FePtNi2 (Pmmm), (110) surface, 8.4 Å film by GGA-PBEsol -> total magnetic moment per atom 1.15 Bohr magnetons per atom
W3MoSi8 (Cmmm), (010) surface, 11.8 Å film by GGA-PBE -> γ_surf 2.45 J/m^2
magnesium germanium arsenide (MgGeAs2) (Pna21), (010) face, 8.4 Å film by SCAN -> theoretical minimum vertical band gap 1.472 eV
cubic Laves phase YNi2 by GGA-PBEsol -> formation enthalpy -0.45 eV atom⁻¹
Ga2PSb (R3m) by GGA-PBE -> DOS within ~0.2 eV of E_F 0.046 states/eV per atom
Si2CGe (R3m) by revPBE -> DOS within ~0.4 eV of E_F 0.221 states/eV per atom
TiVP2Te6 (C2) by rVV10 -> mean interlayer spacing ⟨d⟩ 6.914 Å
zincblende cadmium selenide by PBE0@PBE -> theoretical minimum vertical band gap 2.099 eV; vs measured: band gap = 1.7 eV (zincblende, 300 K)
Zr2S3Te (P3m1), P substituting for S (site 1 of 3), under +3% of biaxial strain in the (0001) plane (on the ordered crystal's own axes), 8.33% P by PBE+D3(BJ) -> lattice constant a 3.702 Å, c lattice constant 12.15 Å, average nearest-neighbor distance at the 3-coordinate dopant site 2.476 Å, ΔV/V (per-atom volumes) 0.352 %
CaCd2As2 (P-3m1), (11-20) face, 4.5 Å film by GGA-PBE -> VBM depth below vacuum 4.70 eV
ZrRuP (Pnma), (001) surface, 10.9 Å film by SevenNet-0 (machine-learned potential) -> γ_surf 1.62 J/m^2
nisbite (nickel diantimonide), (010) face, 15.7 Å film by GGA-PBE -> DOS within ~0.2 eV of E_F 0.493 states/eV per atom
Cr3Ga (Pm-3n) by GGA-PBE -> DOS within ~0.4 eV of E_F 0.654 states/eV per atom
GeSi4 (C2/m), bismuth-on-germanium substitution, 1 in 6 by PET-OMat-S (machine-learned potential) -> energy of substitution 1.67 eV
1T-titanium diselenide, two-dimensional (2D) nanosheet, 3 layers by optB88-vdW (remark: doubtful) -> electron work function 5.58 eV
theta-aluminium oxide (C2/m), (100) face, 17.4 Å film by GGA-PBEsol (remark: doubtful: it includes the strain energy of another functional's geometry) -> γ_surf 0.78 J/m^2; vs measured: Al2O3 (phase not stated): mean surface energy = 0.905 J/m² (face)
2H epsilon-gallium(II) selenide, two-dimensional (2D) nanosheet, 2 layers by PBE+D3(BJ) -> cleaving energy 0.31 J/m^2
Sn4S7Se (Cm) by PBE+D3(BJ) -> lattice constant a 13.30 Å, length of lattice vector b 3.690 Å, c lattice constant 12.77 Å, mass density 4.696 g/cc, average nearest-neighbor distance ⟨d_NN⟩ 2.590 Å, lattice angle β of the conventional cell 118.6 °
arsenolamprite (arsenic), two-dimensional (2D) nanosheet, 3 layers by PBE+D3(BJ) -> electron work function 4.28 eV; vs measured: As (R-3m): work function = 3.75 eV (flagged relatively uncertain, photoemission)
BaSrZrTiO6 (I-4), (100) surface, 8.6 Å film by MACE-MPA-0 (machine-learned potential) -> γ_surf 0.95 J/m^2
Al3InGa4As8 (P3m1) by r²SCAN (remark: doubtful: it includes the strain energy of another functional's geometry) -> formation enthalpy -0.49 eV atom⁻¹
monoclinic trinickel tetraselenide, chlorine-on-selenium substitution (4-fold site), 1 in 16 by PET-OMAD-S (machine-learned potential) -> energy of substitution 0.09 eV
Nb2CAs MAX phase, neutral vacancy on the niobium sublattice, 32-atom cell by r²SCAN -> DOS within ~0.4 eV of E_F 0.280 states/eV per atom
InScO3 (C2/m), (100) face, 5.8 Å film by GGA-PBE -> VBM depth below vacuum 6.08 eV
Bi2RuFeO6 (R3), cobalt-on-iron substitution, 1 in 4 by GGA-PBEsol (remark: not the ground state) -> lattice constant a 5.607 Å, c lattice constant 13.09 Å, average nearest-neighbor distance at the 6-coordinate dopant site 1.979 Å, ΔV/V (per-atom volumes) -1.847 %
hawleyite (cadmium(II) sulfide), (110) face, 10.3 Å film by DFT-LDA -> VBM depth below vacuum 6.01 eV; vs measured: CdS (phase not stated): ionisation energy = 6.7 eV (single crystal, (110) face, 1x1 surface)
FeCoNi (I4mm), (100) face, 3.7 Å film by MACE-MPA-0 (machine-learned potential) -> γ_surf 2.43 J/m^2
Bi4ZnCdS8 (I-4) by PBE+D3 -> m_e* 0.36 m0
Sn3GeS4Se4 (P-3m1), neutral vacancy on the tin sublattice (next to 3 S and 3 Se), 36-atom cell, from the pure elements by rev-vdW-DF2 -> defect formation enthalpy ΔH_f 1.96 eV
MoSSe (P-3m1), two-dimensional (2D) nanosheet, 2 layers by PBE+D3(BJ) -> electron affinity χ 4.56 eV
ZrTi4N5 (R-3m) by GGA-PBE -> DOS within ~0.4 eV of E_F 0.393 states/eV per atom
CsTaTe3 (P63/mmc), (10-10) face, 6.9 Å film by r²SCAN -> DOS within ~0.2 eV of E_F 0.323 states/eV per atom